Simulation summary

Within r2SCAN+DMFT at 600 K with a fixed double counting, V2Mn3Ge in No. 164 (double counting: fixed, bands: r2scan, kelvin: 600) is found to have a magnetic-ion character at the poorer band edge in DMFT, set to 0 if gapless or if a wide band determines the gap of 0.00 % and a mean long-time local moment on manganese in dynamical mean-field theory of 0.50 Bohr magnetons.
YC (yttrium monocarbide) in No. 55 was studied in r2SCAN+rVV10 (remark: the magnetic order is undecided), where its magnetic moment equals 0.0 μB/atom.
the (10-14) Ca2C2Te surface in No. 166 was studied in r²SCAN, where its surface energy equals 0.2 J/m².
Within r2SCAN+U, TiNb2O4 in No. 2 is found to have a calculated energy band gap of 0.3 eV.
the (110) Sc6Ni8Ir8Si7 surface in No. 225 (without spin polarization) was studied in r²SCAN, where its surface energy equals 1.8 J/m².
Within r²SCAN, VSn in P6/mmm is found to have a calculated energy band gap of 0.0 eV.
Cr6C in No. 12 was studied in r²SCAN, where its ρ_calc equals 6.49 g/cc, its energy above the convex hull of competing phases equals 129 meV per atom, its cohesive energy per atom equals 3.95 eV/atom and its density of states at the Fermi energy equals 0.24 per eV per atom.
Within AFQMC on cohesion (against r2SCAN), NaAlTe2 in No. 122 is found to have an AFQMC correction to the cohesive energy of 0.05 eV/atom.
ZnPtCrO3 in No. 156 was studied in r2SCAN+U, where its ΔEf equals -1.6 eV/atom.
Within r²SCAN, TiTaCr4 in F-43m is found to have a calculated energy band gap of 0.0 eV.
Within r²SCAN, Mn8Co16Si7B in No. 225 is found to have a volume per atom of 11 A^3/atom.
As measured, AgInS2 (I-42d) has a bulk modulus of 54.1 GPa (chalcopyrite). Within r2SCAN+rVV10, chalcopyrite AIS in No. 122 is found to have a bulk modulus K of 62 GPa.
Experiment gives Cr5Si3 (I4/mcm) a formation enthalpy of -270 kJ/mol. Within r²SCAN, Cr5Si3 in I4/mcm is found to have a ΔEf of -0.2 eV/atom.
CuAuGeSe3 in No. 43 was studied in r2SCAN+rVV10, where its ρ_calc equals 6.97 g/cc, its energy above the convex hull of competing phases equals 52 meV per atom and its cohesive energy per atom equals 3.54 eV/atom.
Nb2S5 in No. 11 was studied in r2SCAN+rVV10, where its maximum local magnetic moment equals 0.42 Bohr magnetons, its magnetization equals 0.00 T, its magnitude of the spin polarization at the Fermi level equals 2 % and its energy of the lowest non-ferromagnetic order relative to the ferromagnetic state equals -7 meV per magnetic atom.
Within r2SCAN+U, Pb2Cu2O7 in No. 227 is found to have a stabilization energy of the most stable spin configuration found, collinear or not, relative to the trial's own configuration of 0.0 meV per magnetic atom, a noncollinear stabilization energy with the crystal structure held fixed of 0.0 meV per magnetic atom, an energy gain of noncollinear order over the lowest collinear state of 0.0 meV per magnetic atom, an energy gain of noncoplanar order over the lowest coplanar or collinear state of 0.0 meV per magnetic atom, an energy of the FM state above the lowest magnetic order (collinear or noncollinear) of 51 meV per magnetic atom and a magnetisation with non-collinear order allowed of 0.00 T.